{"formula": "ScF3(100) at its fivefold site", "case": "ligand transfer F* + AlCl(CH3)2 → Cl* + AlF(CH3)2, which hands Cl to a top Sc atom (originally bonded to 5 F), 1.62 nm² cell", "xc": "r²SCAN+rVV10", "ZPE correction to the adsorption energy before reaction [eV]": 0.08, "ΔZPE of reaction (separated reactants → separated products) [eV]": 0.00}
{"formula": "aluminium antimonide", "sg": "F-43m", "case": "intrinsic stacking fault on (111), εzz = −3% (z ∥ plane normal), enthalpy at the corresponding fixed σzz", "xc": "HSE06 on r²SCAN geometries", "−eΔφ across the fault, going toward the cation face (φ = electrostatic potential) [eV]": 0.011}
{"formula": "Ni(ads) on NiSi(111), mixed Ni–Si termination", "case": "periodic surface cell of 1.16 square nanometres", "xc": "rev-vdW-DF2", "remark": "not checked against measurements; lies above a mixture of thinner and denser layers in rev-vdW-DF2; may be far too high, as forms that rebuild the surface were set aside", "average formation energy per adsorbate at a coverage of 10.4 nm⁻², relative to bulk Ni [eV]": -0.12}
{"formula": "thermal ALD of TiSi2 on Si-terminated C49-TiSi2(021) (axes a < c < b) from TiCl4, then SiHCl3, then H2", "case": "doses: 10 Pa for 2 s then 100 Pa for 10 s then 100 Pa for 10 s, with 5 s purges", "xc": "a mean-field microkinetic model on optB88-vdW//rev-vdW-DF2 (worse than guessing on published processes)", "remark": "this model missed its lab check; saturation is unsure, as dense layers rebuild the surface; etching; that may be false, as this functional puts deposition too far uphill", "net growth per cycle (GPC) of Si at 400 °C [atoms/nm²]": -0.89, "net growth per cycle (GPC) of Ti at 400 °C [atoms/nm²]": -0.45}